Simulation summary

According to HISS, Mn3CdGe2 (#191) has a calculated band gap of 0.00 eV.
According to DFT-HSE06, Ti4Zn2Al3Ga3 (Cm) has a formation enthalpy of -0.46 eV per atom.
According to r2SCAN+rVV10, a Hf2NiSi2(010) slab (#12) (film thickness 5.8 Å) has a vacuum work function of 4.38 eV.
At the DFT-r2SCAN level, Au3VSe4 (P-43m) shows a formation enthalpy of -0.28 eV per atom.
At the DFT-r2SCAN level, Mn15RuN16 (#229) (remark: not the ground state) shows an electronic DOS in a window of about ±0.4 eV centered on the Fermi energy of 0.395 states/eV per atom, a degree of spin polarisation around E_F of 46.29 % and a highest spin moment of any atom of 3.546 μ_B.
According to DFT-PBEsol, WRu4 (#87) has a calculated band gap of 0.00 eV.
At the DFT-PBEsol level, a neutral Ge vacancy (site 2 of 2) in ZrGe5N8 (I-4) (28-atom cell, from the pure elements) (remark: doubtful: the cell, or its vacuum, may be too small for this result) shows a formation energy E_f of 6.07 eV.
At the DFT-PBEsol level, BaMgAuAg (R3m) shows an average volume per atom of 26.6 A^3/atom.
At the r2SCAN+SOC level, a neutral niobium antisite on the molybdenum site (NbMo) (site 3 of 3) in ordered Ta0.5Nb0.5Mo3 (#123) (32-atom supercell, referenced to the pure elements) shows a formation energy E_f of 0.07 eV.
According to DFT-PBEsol, a neutral H interstitial in Sc2Pd8Te (P4/mmm) (33-atom cell, from the pure elements) has a formation energy E_f of -0.07 eV.
According to rSCAN, a tin dopant on a lutetium site (Sn_{Lu}) in lutetium orthovanadate (#15) (on 1 of 4 sublattice sites) (remark: doubtful: it includes the strain energy of another functional's geometry) has an energy of substitution of 7.12 eV.
According to DFT-PBEsol, a sodium dopant on a lithium site (NaLi) in LiFeSiO4 (#7) (on 1 of 4 sublattice sites) has a calculated maximum gap around the Fermi energy of 1.271 eV and a calculated E_gap (HOMO-LUMO) of 1.271 eV.
According to DFT-PBEsol, a neutral vacancy on the niobium sublattice (VNb) in TiNb2Ge2 (#127) (supercell of 30 atoms) has an electronic DOS in a window of about ±0.4 eV centered on the Fermi energy of 0.500 states/eV per atom.
At the DFT-HSE06 level, Ba2AuSb (P4/mmm) shows an electronic DOS in a window of about ±0.4 eV centered on the Fermi energy of 0.270 states/eV per atom.
At the DFT-HSE06 level, V2CuGa (P21/m) shows a calculated band gap of 0.00 eV.
At the PBEsol+SOC level, a λ-manganese dioxide(001) slab (film thickness 4.0 Å) (remark: not the ground state) shows a net magnetization of 1.00 μB/atom.